At the PET-OMat-S (machine-learned potential) level, ordered Si2.5Ge0.5P4 [No. 6] shows a formation enthalpy of 0.06 eV per atom.

At the PET-OMat-S (machine-learned potential) level, Au2 Cd1 Sn1 [No. 216] shows a formation enthalpy of 0.00 eV per atom.